formula	symmetry	case	method	substitution energy [eV]
MgNi2Cu3	P6/mmm	Zn substituting for Mg, 1 in 6	MS-PBEl	0.7